Ta2O5 in non-crystalline form, one He atom by transition-state theory on r2SCAN on r2SCAN+rVV10 geometries (remark: not checked against measurements; a learned potential made the glass; uncertain by an order of magnitude or more; a real film may be far more permeable; in some cells the barrier is only a lower bound for its path) -> log10 of the permeation coefficient in mol/(m·s·Pa) (low-pressure limit, 25 °C, median of 5 cells) -28.6, log10 of the permeation coefficient in mol/(m·s·Pa) (low-pressure limit, 200 °C, median of 5 cells) -23.0, log10 of the permeation coefficient in mol/(m·s·Pa) (low-pressure limit, 400 °C, median of 5 cells) -20.1
intermediate of the gas-phase protolysis Ti(N(CH3)2)3Cp + HCl → Ti(N(CH3)2)2CpCl + HN(CH3)2, singlet, whose only reacting bonds are the old Ti-N and the new H-N, off the path by ωB97M-V//ωB97X-D3(BJ) (remark: not checked against measurements) -> enthalpy change from the free reactants at 298 K -83.5 kJ mol⁻¹
iPrCpH adsorbed on hydroxylated α-Al2O3(0001), with 15.3 bridging OH per nm², molecular adsorption, coverage 0.73 nm⁻² by HSE06-D3//r2SCAN+rVV10 (remark: not checked against measurements) -> adsorption energy (negative if bound) -0.88 eV
polar orthorhombic HfO2 (space group 29) with cation-site Ba at 3.12% and compensating O vacancies on 1.56% of the O sublattice, (111) film, +3% biaxial strain, Hf31BaO63 SQS cell, single domain, axis 1 = long axis, axis 3 ∥ P (fluorite reference) by LDA (remark: not checked against measurements) -> C11 288 GPa, C22 356 GPa, C33 360 GPa, C23 107 GPa, C13 78 GPa, C12 101 GPa
Rh_Si defect in the first atomic layer of Si-terminated t-MoSi2(112), Rh does not stay on-site when relaxed by r2SCAN+rVV10 on rescaled rev-vdW-DF2 geometries (remark: the same calculation in rev-vdW-DF2 missed its lab check on pure metals) -> formation energy of substitutional Rh on the Si site (referenced to the elemental solids) 0.80 eV, solute segregation energy (zero at the corresponding site 4.4 Å deep, negative where this site is more stable) -1.80 eV
MgAl2O4 spinel, Cr interstitial by r2SCAN with HSE06 band edges (remark: a lower state may be missing; an unsure finite-size correction) -> zero-phonon transition energy for hole capture by the q = +2 defect 4.09 eV, dFC (hole capture, initial charge state +2) 2.11 eV, mean phonon energy of the q → q + 1 hole-capture transition with q = +2 71 meV, classical barrier for nonradiative hole capture in charge state +2 0.46 eV, spectral width of the emission at room temperature (h⁺ capture, initial q = +2) 0.97 eV
a Ga dangling bond (backed by two As and one O) near the interface of Al2O3 on Ga-terminated GaAs(001), 0.8 Å into the GaAs from interface 1, the upper cation-terminated (001) face of GaAs against Al2O3, total charge 0, reaction: Ga• + H2O → Ga-OH + H by r²SCAN (remark: one path at one site in one model; the released atom ends up bonded, not free; an end point may not be fully relaxed; the path dips below its start; not checked against measurements) -> energy of the initial state with respect to the neutral dangling bond plus free H2O -0.42 eV
H2PO2⁻ in water, singlet; ligand, in any protonation state: hypophosphite by B3LYP-D4/C-PCM with no outer waters -> zero point energy EZP 67.7 kJ mol⁻¹
gas-phase dissociative ionization e⁻ + SiMe3(NH2) → SiMe2(NH2)⁺ + CH3 + 2 e⁻ by CCSD(T)//ωB97X-D3(BJ) (remark: not checked against measurements) -> thermodynamic threshold (T = 0 K) 9.60 eV
fluorinated m-HfO2(-111) slab with 18.3 F atoms per nm² of surface, S atom (bonded to H and C, and to Hf of the surface) of intact adsorbed EtSH, 0.76 nm⁻² coverage by r2SCAN ΔSCF on r2SCAN+rVV10 geometries (remark: not checked against measurements; the surface is metastable, as it has a lower form; a bond of the surface opens) -> S 2p3/2 binding energy shift vs. S bound to H and C in gaseous EtSH 0.64 eV, initial-state part of the S 2p3/2 shift (relative to S bonded to H and C in gaseous EtSH) 2.12 eV, final-state (screening) part of the S 2p3/2 shift (relative to S bonded to H and C in gaseous EtSH) -1.48 eV
isolated slab with 5 metal-atom layers built from bulk ferroelectric Pca21 Hf0.5Zr0.5O2 in the (100) orientation, polar c axis, layer-by-layer Hf/Zr ordering, no adsorbates by r2SCAN+rVV10 (remark: not checked against measurements) -> interlayer separation Δz between cation planes 1 and 2 (plane 1 at the positive polar surface) 2.656 Å, interlayer separation Δz between cation planes 2 and 3 (plane 1 at the positive polar surface) 2.654 Å, interlayer separation Δz between cation planes 3 and 4 (plane 1 at the positive polar surface) 2.655 Å, interlayer separation Δz between cation planes 4 and 5 (plane 1 at the positive polar surface) 2.666 Å
O–Rh pair (neutral atoms, isolated), lowest-energy state found, with respect to the isolated atoms by scalar-relativistic LDA (remark: not checked against measurements) -> pair interaction energy at an interatomic distance of 0.45 Å 971.8 eV, pair interaction energy at an interatomic distance of 0.5 Å 717.6 eV, pair interaction energy at an interatomic distance of 0.6 Å 385.9 eV, pair interaction energy at an interatomic distance of 0.7 Å 207.4 eV, pair interaction energy at an interatomic distance of 0.8 Å 113.6 eV, pair interaction energy at an interatomic distance of 0.9 Å 62.86 eV